Simulation summary

| formula | symmetry | system | method | energy relative to the unstrained structure [meV atom⁻¹] | average in-plane normal stress (+ tensile, − compressive) [GPa] |
|---|---|---|---|---|---|
| kesterite Cu2ZnSnSe4 | I-4 | +2.4% biaxial strain in the (001) plane | PET-MAD-S 1.6 (machine-learned potential) | 5.086 | 1.443 |